DFT results

[our DFT code (LDA, charged gate)] CH3|Si4|CH3 with 6.18×10¹² electrons per cm²: Stark shift of Eg = -33 meV, V_gate = 1.81 V, capacitive equivalent thickness = 1.75 nm
[VASP (PBE, rigid bands)] H|Ge4Si1|H at −1% strain with 5×10¹² holes per cm²: Stark shift of Eg = 26 meV, V_gate = 0.0889 V, capacitive equivalent thickness = 1.89 nm
[VASP (PBE, rigid bands)] CH3|Ge1Si2Ge1|CH3 at −2% strain with 5×10¹² holes per cm²: Stark shift of Eg = -60 meV, V_gate = 0.793 V, capacitive equivalent thickness = 1.83 nm
[VASP (PBE, rigid bands)] 1% tensile-strained H/Ge1Si1/methyl film with a sheet electron concentration of 19×10¹² cm⁻²: Stark shift of Eg = 35 meV, V_gate = 2.52 V, capacitive equivalent thickness = 1.68 nm
[DFT (r2SCAN)] Cl/Ge5/NC under 2% compressive strain at a sheet hole density of 2.5×10¹³ cm⁻²: Stark shift of Eg = -36 meV, V_gate = -3.14 V, capacitive equivalent thickness = 1.55 nm
[Quantum ESPRESSO (PBE, charged gate)] H|Si1Ge1|H at +0.27% strain with 19.35×10¹² holes per cm²: Stark shift of Eg = -34 meV, V_gate = -1.54 V, capacitive equivalent thickness = 1.77 nm
[our DFT code (LDA, charged gate)] Br/Si3/H at a sheet electron density of 1.25×10¹³ cm⁻²: Stark shift of Eg = 33 meV, V_gate = 0.637 V, capacitive equivalent thickness = 1.44 nm
[our DFT code (LDA, rigid bands)] H|Si3|Br at −1.9% strain with 5×10¹² electrons per cm²: Stark shift of Eg = -54 meV
[our DFT code (LDA, rigid bands)] H|Ge1Si1|NC at −1.5% strain with 6×10¹² holes per cm²: Stark shift of Eg = 12 meV
[DFT (r2SCAN)] H–Ge2Si1Ge3–H film at a strain of −2.5% and a sheet electron concentration of 1.5 × 10¹³ cm⁻²: Stark shift of Eg = -115 meV
[VASP (PBE, rigid bands)] H|Si2|H at +3% strain with 17×10¹² holes per cm²: Stark shift of Eg = -6 meV, V_gate = -1.85 V, capacitive equivalent thickness = 1.70 nm
[our DFT code (LDA, charged gate)] H|Si2Ge1|H at −0.7% strain with 12×10¹² electrons per cm²: Stark shift of Eg = -85 meV, capacitive equivalent thickness = 1.68 nm
[VASP (PBE, rigid bands)] F|Ge2|F at +1.6% strain with 5×10¹² electrons per cm²: Stark shift of Eg = -10 meV
[Quantum ESPRESSO (PBE, charged gate)] Cl/Si2Ge1/CN film stretched by 1% and carrying 2.45×10¹³ holes/cm²: Stark shift of Eg = -96 meV
[our DFT code (LDA, charged gate)] H|Ge2|H at +0.27% strain with 19.35×10¹² holes per cm²: Stark shift of Eg = -8 meV, capacitive equivalent thickness = 1.69 nm
[our DFT code (LDA, rigid bands)] H|Ge1Si2Ge2|H at +0.35% strain with 15×10¹² electrons per cm²: Stark shift of Eg = -119 meV
[DFT (r2SCAN)] H|Si5|H at +1.5% strain with 8×10¹² holes per cm²: Stark shift of Eg = -60 meV
[our DFT code (LDA, charged gate)] CCH|Ge4|Cl with 10×10¹² electrons per cm²: Stark shift of Eg = -49 meV, V_gate = 2.33 V
[VASP (PBE, rigid bands)] p-type F–Si3Ge2–CH3 stretched by 1.5% at a 2D carrier density of 1.7×10¹³ cm⁻²: Stark shift of Eg = -164 meV
[DFT (r2SCAN)] F|Ge2|F at +3% strain with 5×10¹² electrons per cm²: Stark shift of Eg = -10 meV
[DFT (r2SCAN)] Cl|Si1Ge2Si2|F at +2% strain with 3.7×10¹² electrons per cm²: Stark shift of Eg = 18 meV, V_gate = -0.0442 V, capacitive equivalent thickness = 1.94 nm
[DFT (r2SCAN)] F/Si3/H stack with a 2D electron concentration of 6e12 cm⁻²: Stark shift of Eg = 26 meV, V_gate = -0.468 V, capacitive equivalent thickness = 1.90 nm
[DFT (r2SCAN)] F|Ge2|F at +3% strain with 15×10¹² electrons per cm²: Stark shift of Eg = -10 meV
[VASP (PBE, rigid bands)] CH3|Si3|CN at −2.6% strain with 5×10¹² electrons per cm²: Stark shift of Eg = -20 meV